First-principles data

formula & symmetry & functional & remark & result \\
\hline
CSi3 & P-3m1 & PET-OMAD-S (machine-learned potential) & - & C44 63.72 GPa; isotropic Poisson ratio (VRH) 0.306; empirical Vickers hardness estimate 7.695 GPa; polycrystalline longitudinal elastic wave velocity v_l 8.148 km s⁻¹; polycrystalline shear wave velocity 4.304 km s⁻¹; Debye temperature from elastic wave velocities 587.1 K \\
AgAu5Zn2 & I4/mmm & PET-MAD-S 1.6 (machine-learned potential) & - & C44 30.38 GPa; isotropic Poisson ratio (VRH) 0.420; polycrystalline longitudinal elastic wave velocity v_l 2.955 km s⁻¹; polycrystalline shear wave velocity 1.096 km s⁻¹; Debye temperature from elastic wave velocities 144.8 K \\
YScAgIn & F-43m & DFT-PBEsol & - & C44 40.94 GPa; free-carrier plasma energy averaged over all directions 2.772 eV; direction-averaged ρλ 19.45 10⁻¹⁶ Ω m²; isotropic Poisson ratio (VRH) 0.327; polycrystalline longitudinal elastic wave velocity v_l 4.216 km s⁻¹; polycrystalline shear wave velocity 2.139 km s⁻¹ \\
MgTi2C & R-3m & PET-OMAD-S (machine-learned potential) & - & C44 36.41 GPa; isotropic Poisson ratio (VRH) 0.232; polycrystalline longitudinal elastic wave velocity v_l 6.831 km s⁻¹; polycrystalline shear wave velocity 4.035 km s⁻¹; Debye temperature from elastic wave velocities 539.8 K \\
LaAu4In2 & I4/mmm & PET-MAD-S 1.6 (machine-learned potential) & - & C44 13.87 GPa; isotropic Poisson ratio (VRH) 0.391; polycrystalline longitudinal elastic wave velocity v_l 3.022 km s⁻¹; polycrystalline shear wave velocity 1.279 km s⁻¹; Debye temperature from elastic wave velocities 155.7 K \\
Ba3MgN2O & P4/mmm & SevenNet-0 (machine-learned potential) & - & C44 25.13 GPa; isotropic Poisson ratio (VRH) 0.312; polycrystalline longitudinal elastic wave velocity v_l 4.186 km s⁻¹; polycrystalline shear wave velocity 2.187 km s⁻¹; Debye temperature from elastic wave velocities 253.8 K \\
HgCd2S2Se & R3m & PET-OMAD-S (machine-learned potential) & - & C44 13.30 GPa; isotropic Poisson ratio (VRH) 0.374; polycrystalline longitudinal elastic wave velocity v_l 3.555 km s⁻¹; polycrystalline shear wave velocity 1.593 km s⁻¹; Debye temperature from elastic wave velocities 180.5 K \\
Mg3YAu4 & P4/mmm & PET-OMAD-S (machine-learned potential) & - & C44 37.85 GPa; isotropic Poisson ratio (VRH) 0.350; polycrystalline longitudinal elastic wave velocity v_l 3.442 km s⁻¹; polycrystalline shear wave velocity 1.653 km s⁻¹; Debye temperature from elastic wave velocities 208.6 K \\
BeHg2STe2 & P6_3mc & DFT-PBEsol & - & C44 11.34 GPa; isotropic Poisson ratio (VRH) 0.359; polycrystalline longitudinal elastic wave velocity v_l 3.160 km s⁻¹; polycrystalline shear wave velocity 1.481 km s⁻¹; Debye temperature from elastic wave velocities 165.1 K \\
ZrCdCu & P-6m2 & MACE-MPA-0 (machine-learned potential) & - & C44 32.51 GPa; isotropic Poisson ratio (VRH) 0.317; polycrystalline longitudinal elastic wave velocity v_l 4.306 km s⁻¹; polycrystalline shear wave velocity 2.228 km s⁻¹; Debye temperature from elastic wave velocities 281.5 K \\
Ca2MgNSb & P4/mmm & optPBE-vdW & - & C44 62.94 GPa; isotropic Poisson ratio (VRH) 0.178; polycrystalline longitudinal elastic wave velocity v_l 5.916 km s⁻¹; polycrystalline shear wave velocity 3.702 km s⁻¹; Debye temperature from elastic wave velocities 439.8 K \\
Mg2BeZn3Te6 & P3m1 & PET-OMat-S (machine-learned potential) & - & C44 15.18 GPa; isotropic Poisson ratio (VRH) 0.306; polycrystalline longitudinal elastic wave velocity v_l 3.669 km s⁻¹; polycrystalline shear wave velocity 1.940 km s⁻¹; Debye temperature from elastic wave velocities 207.8 K \\
Hf2Nb2Al3 & P6/mmm & PET-OMat-S (machine-learned potential) & - & C44 78.31 GPa; isotropic Poisson ratio (VRH) 0.253; polycrystalline longitudinal elastic wave velocity v_l 5.393 km s⁻¹; polycrystalline shear wave velocity 3.099 km s⁻¹; Debye temperature from elastic wave velocities 391.1 K \\
SnSi5 & P3m1 & MACE-MPA-0 (machine-learned potential) & - & C44 30.83 GPa; isotropic Poisson ratio (VRH) 0.298; empirical Vickers hardness estimate 5.382 GPa; polycrystalline longitudinal elastic wave velocity v_l 6.277 km s⁻¹; polycrystalline shear wave velocity 3.368 km s⁻¹; Debye temperature from elastic wave velocities 394.8 K \\
Al5N2P2Sb & R3m & PET-OMat-S (machine-learned potential) & - & C44 34.57 GPa; isotropic Poisson ratio (VRH) 0.318; polycrystalline longitudinal elastic wave velocity v_l 6.276 km s⁻¹; polycrystalline shear wave velocity 3.245 km s⁻¹; Debye temperature from elastic wave velocities 416.4 K \\
HfZr4Ag & P4/mmm & PET-OMAD-S (machine-learned potential) & - & C44 50.34 GPa; isotropic Poisson ratio (VRH) 0.393; polycrystalline longitudinal elastic wave velocity v_l 3.798 km s⁻¹; polycrystalline shear wave velocity 1.598 km s⁻¹; Debye temperature from elastic wave velocities 194.3 K \\
SrLa2O2F4 & I4/mmm & SevenNet-0+D3(BJ) (machine-learned potential) & doubtful: the cell is unstable against strain in DFT & C44 40.27 GPa; isotropic Poisson ratio (VRH) 0.327; polycrystalline longitudinal elastic wave velocity v_l 4.963 km s⁻¹; polycrystalline shear wave velocity 2.516 km s⁻¹; Debye temperature from elastic wave velocities 341.2 K \\
Rh5Zn & P4/mmm & SevenNet-0 (machine-learned potential) & - & C44 59.92 GPa; isotropic Poisson ratio (VRH) 0.387; polycrystalline longitudinal elastic wave velocity v_l 4.784 km s⁻¹; polycrystalline shear wave velocity 2.056 km s⁻¹; Debye temperature from elastic wave velocities 284.9 K \\
SrMg2S3 & P-3m1 & PET-MAD-S 1.6 (machine-learned potential) & - & C44 47.16 GPa; isotropic Poisson ratio (VRH) 0.244; polycrystalline longitudinal elastic wave velocity v_l 6.308 km s⁻¹; polycrystalline shear wave velocity 3.670 km s⁻¹; Debye temperature from elastic wave velocities 441.7 K \\
YInS2 & R-3m & PET-OMAD-S (machine-learned potential) & - & C44 24.83 GPa; isotropic Poisson ratio (VRH) 0.268; polycrystalline longitudinal elastic wave velocity v_l 4.277 km s⁻¹; polycrystalline shear wave velocity 2.409 km s⁻¹; Debye temperature from elastic wave velocities 274.5 K \\
YPd2CuGa2 & P-3m1 & PET-OMat-S (machine-learned potential) & - & C44 13.06 GPa; isotropic Poisson ratio (VRH) 0.433; polycrystalline longitudinal elastic wave velocity v_l 3.833 km s⁻¹; polycrystalline shear wave velocity 1.319 km s⁻¹; Debye temperature from elastic wave velocities 172.1 K \\
TiVAs & P4/nmm & MACE-MPA-0 (machine-learned potential) & - & C44 34.12 GPa; isotropic Poisson ratio (VRH) 0.325; polycrystalline longitudinal elastic wave velocity v_l 5.579 km s⁻¹; polycrystalline shear wave velocity 2.839 km s⁻¹; Debye temperature from elastic wave velocities 380.6 K \\
MgY2ScN & P4/mmm & PET-OMAD-S (machine-learned potential) & - & C44 66.66 GPa; isotropic Poisson ratio (VRH) 0.219; polycrystalline longitudinal elastic wave velocity v_l 6.093 km s⁻¹; polycrystalline shear wave velocity 3.656 km s⁻¹; Debye temperature from elastic wave velocities 438.5 K \\
Sc2GaN3 & P-3m1 & PET-OMAD-S (machine-learned potential) & - & C44 81.90 GPa; isotropic Poisson ratio (VRH) 0.284; polycrystalline longitudinal elastic wave velocity v_l 8.084 km s⁻¹; polycrystalline shear wave velocity 4.441 km s⁻¹; Debye temperature from elastic wave velocities 671.9 K \\
Cd3Mg2SeTe4 & I-4m2 & PET-OMat-S+D3(BJ) (machine-learned potential) & - & C44 18.37 GPa; isotropic Poisson ratio (VRH) 0.358; polycrystalline longitudinal elastic wave velocity v_l 3.396 km s⁻¹; polycrystalline shear wave velocity 1.597 km s⁻¹; Debye temperature from elastic wave velocities 167.8 K \\
MgHgS2 & R-3m & DFT-PBEsol & - & C44 -0.53 GPa \\
Hg5SSe4 & I-4m2 & DFT-PBEsol & - & C44 21.79 GPa; isotropic Poisson ratio (VRH) 0.376; polycrystalline longitudinal elastic wave velocity v_l 3.008 km s⁻¹; polycrystalline shear wave velocity 1.341 km s⁻¹; Debye temperature from elastic wave velocities 148.2 K \\
RuPdSi & F-43m & DFT-r2SCAN & - & C44 42.35 GPa; isotropic Poisson ratio (VRH) 0.353; polycrystalline longitudinal elastic wave velocity v_l 5.854 km s⁻¹; polycrystalline shear wave velocity 2.786 km s⁻¹; Debye temperature from elastic wave velocities 379.7 K \\
La2CdO2 & I4/mmm & PET-OMat-S (machine-learned potential) & - & C44 21.39 GPa; isotropic Poisson ratio (VRH) 0.258; polycrystalline longitudinal elastic wave velocity v_l 3.721 km s⁻¹; polycrystalline shear wave velocity 2.125 km s⁻¹; Debye temperature from elastic wave velocities 247.0 K \\
HfSiSe & P4/nmm & DFT-PBEsol & - & C44 99.20 GPa; isotropic Poisson ratio (VRH) 0.223; polycrystalline longitudinal elastic wave velocity v_l 5.144 km s⁻¹; polycrystalline shear wave velocity 3.071 km s⁻¹; Debye temperature from elastic wave velocities 389.3 K \\
Y2Rh3Zn & R-3m & PET-MAD-S 1.6 (machine-learned potential) & - & C44 41.38 GPa; isotropic Poisson ratio (VRH) 0.320; polycrystalline longitudinal elastic wave velocity v_l 4.865 km s⁻¹; polycrystalline shear wave velocity 2.503 km s⁻¹; Debye temperature from elastic wave velocities 320.8 K \\
InGa2Ge & R-3m & DFT-PBEsol & - & C44 -1.38 GPa; free-carrier plasma energy averaged over all directions 10.33 eV; ab-plane unscreened plasma frequency 10.57 eV; unscreened plasma frequency along c 9.832 eV; direction-averaged ρλ 6.541 10⁻¹⁶ Ω m²; (ρλ)_ab 6.287 10⁻¹⁶ Ω m² \\